First-principles data

We ran WC on Mg2Zn3Te5 (space group I-4m2) and found that its E_form is -0.48 eV atom⁻¹.
When Zr2ZnAl (space group Cmmm) is calculated with RPA@r2SCAN (remark: doubtful: it includes the strain energy of another functional's geometry), the E_form is -0.36 eV atom⁻¹.
When AuCuSi (space group F-43m) is calculated with DFT-PBEsol, the E_form is -0.02 eV atom⁻¹.
When V6PtAl (space group Pm-3) is calculated with DFT-r2SCAN, the E_form is -0.36 eV atom⁻¹.